DFT results

## 4H-carborundum, Ti_Si–V_C pair, in its lowest form at each charge
DFT-HSE06 results
remark: not checked against measurements
relaxation volume in charge state +2 with the Fermi level at the valence band maximum: 1.4 Å³
relaxation volume for q = +2, E_F at the CBM: 2.2 Å³
strain derivative of the defect formation energy, dE_f/dε, for biaxial tension in the (001) plane, q = +2, E_F at the VBM: -156 meV/%
strain sensitivity of the defect formation energy under [100] uniaxial tensile stress, signed minimum over orientations (q = +2, Fermi level at VBM): -81 meV/%
maximum strain derivative of the defect formation energy over orientations, uniaxial tension along [100], charge state +2, Fermi level at the VBM: -23 meV/%